tetragonal Ge2 Ni9 S2 (I-4m2, no. 119) by r²SCAN -> interband ε2 at 3 eV 8.7, interband ε2 at 5 eV 5.8
PrZn2 (Imma) by r²SCAN -> interband ε2 at 0.5 eV 46, interband ε2 at 0.75 eV 51, interband ε2 at 1 eV 39, interband ε2 at 1.25 eV 30, interband ε2 at 1.5 eV 23, interband ε2 at 2 eV 18
hexagonal Ga1 In1 Pd2 (P63/mmc, no. 194) by r²SCAN -> interband ε2 at 0.5 eV 34, interband ε2 at 0.75 eV 46, interband ε2 at 1 eV 19, interband ε2 at 1.25 eV 15, interband ε2 at 1.5 eV 19, interband ε2 at 2 eV 16
tetragonal Hf2 Hg1 Pd3 (P4mm, no. 99) by r²SCAN -> interband ε2 at 0.5 eV 42, interband ε2 at 0.75 eV 14, interband ε2 at 1 eV 14, interband ε2 at 1.25 eV 16, interband ε2 at 1.5 eV 13, interband ε2 at 2 eV 13
Ba3Au2Sn4 (C2/m) by r²SCAN -> interband ε2 at 0.5 eV 30, interband ε2 at 0.75 eV 25, interband ε2 at 1 eV 18, interband ε2 at 1.25 eV 18, interband ε2 at 1.5 eV 18, interband ε2 at 2 eV 13
orthorhombic Fe1 Ni2 Zn1 (Cmmm, no. 65) by r²SCAN -> interband ε2 at 0.5 eV 57, interband ε2 at 0.75 eV 34, interband ε2 at 1 eV 22, interband ε2 at 1.25 eV 21, interband ε2 at 1.5 eV 19, interband ε2 at 2 eV 20
tetragonal As1 Ca4 Si1 (P4/mmm, no. 123) by r²SCAN -> interband ε2 at 0.5 eV 0.21, interband ε2 at 0.75 eV 0.06, interband ε2 at 1 eV 0.04, interband ε2 at 1.25 eV 0.07, interband ε2 at 1.5 eV 2.1, interband ε2 at 2 eV 4.3
orthorhombic Ag2 Al10 Sr1 (Fmmm, no. 69) by r²SCAN -> interband ε2 at 3 eV 13, interband ε2 at 5 eV 2.6
orthorhombic Ag4 F1 S2 (Cmcm, no. 63) by r²SCAN -> interband ε2 at 3 eV 4.1, interband ε2 at 5 eV 5.8
hexagonal Al5 Ca5 In1 (P-6m2, no. 187) by r²SCAN -> interband ε2 at 3 eV 11, interband ε2 at 5 eV 4.2
trigonal Au3 In2 (P-3m1, no. 164) by r²SCAN -> interband ε2 at 0.5 eV 62, interband ε2 at 0.75 eV 50, interband ε2 at 1 eV 31, interband ε2 at 1.25 eV 37, interband ε2 at 1.5 eV 32, interband ε2 at 2 eV 17
orthorhombic Mg5 Ni6 Si1 (Immm, no. 71) by r²SCAN -> interband ε2 at 3 eV 10, interband ε2 at 5 eV 5.1